DFT results

RhMnNi2Se8 (#12), pressurized to 2 GPa by r2SCAN+rVV10 (remark: not the ground state) -> a-axis length 12.41 Å, unit cell dimension b 7.129 Å, c-axis lattice parameter 5.006 Å, crystal density 6.800 g/cm^3, mean nearest-neighbour (NN) spacing 2.398 Å, shortest bond length from Rh to its first coordination sphere 2.446 Å
MgHgPb2As4 (#82), -0.5% (001) biaxial strain by r²SCAN -> a-axis length 6.163 Å, c-axis lattice parameter 12.45 Å, crystal density 6.596 g/cm^3, mean nearest-neighbour (NN) spacing 2.647 Å, shortest bond length from As to its first coordination sphere 2.616 Å, longest As–X distance (X = first-shell neighbor) 2.722 Å
WSi2 (tungsten disilicide) (#62), +1.6% (001) biaxial strain by r²SCAN -> a-axis length 6.167 Å, unit cell dimension b 3.394 Å, c-axis lattice parameter 8.301 Å, crystal density 9.176 g/cm^3, mean nearest-neighbour (NN) spacing 2.517 Å, shortest bond length from Si to its first coordination sphere 2.431 Å; vs observed: unstrained WSi2 (tetragonal MoSi2 type, I4/mmm): density 9.88 g/cm³
YLuCu4O8 (#82) by r²SCAN -> a-axis length 5.607 Å, c-axis lattice parameter 9.540 Å, crystal density 7.153 g/cm^3, mean nearest-neighbour (NN) spacing 1.944 Å